First-principles data

We ran MACE-MPA-0 (machine-learned potential) on Sn4AuCuPd4 [C2/m] and found that its transverse elastic wave velocity in the polycrystal is 1.281 km/s and its θD from elastic constants is 160.2 K.

When ScIn2YN4 [Pm] is calculated with DFT-PBEsol, the transverse elastic wave velocity in the polycrystal is 2.703 km/s and the θD from elastic constants is 362.4 K.

When ordered YSb0.25As0.75 [Pm-3m] is calculated with DFT-PBEsol, the transverse elastic wave velocity in the polycrystal is 2.930 km/s and the θD from elastic constants is 330.6 K.

When TiLi2Cs2Te4 [C222] is calculated with DFT-PBEsol, the transverse elastic wave velocity in the polycrystal is 1.426 km/s and the θD from elastic constants is 143.8 K.

When CrMo3 [Immm] is calculated with DFT-PBEsol (remark: doubtful: two programs disagree under PBEsol), the transverse elastic wave velocity in the polycrystal is 3.488 km/s and the θD from elastic constants is 477.7 K.

When ScSb2Se2S2Br [C2/m] is calculated with SevenNet-l3i5 (machine-learned potential), the transverse elastic wave velocity in the polycrystal is 1.545 km/s and the θD from elastic constants is 171.9 K.

We ran PET-OMAD-S (machine-learned potential) on Zn4AsPN6 [Cm] and found that its transverse elastic wave velocity in the polycrystal is 3.901 km/s and its θD from elastic constants is 582.4 K.

When ordered Cd0.8Zn0.2Te [Imm2] is calculated with DFT-PBEsol, the transverse elastic wave velocity in the polycrystal is 1.636 km/s and the θD from elastic constants is 170.8 K.

We ran DFT-r2SCAN on PbSn2SiO8 [Cmmm] and found that its transverse elastic wave velocity in the polycrystal is 3.714 km/s and its θD from elastic constants is 548.9 K.

When ZrCaK2S4 [P2/m] is calculated with DFT (LDA), the transverse elastic wave velocity in the polycrystal is 3.319 km/s and the θD from elastic constants is 384.2 K.

We ran SevenNet-0 (machine-learned potential) on Ag2AcBSeS3 [P1] and found that its transverse elastic wave velocity in the polycrystal is 1.740 km/s and its θD from elastic constants is 211.0 K.

When In2CdSeTe3 [P1] is calculated with DFT-PBEsol, the transverse elastic wave velocity in the polycrystal is 1.569 km/s and the θD from elastic constants is 162.1 K.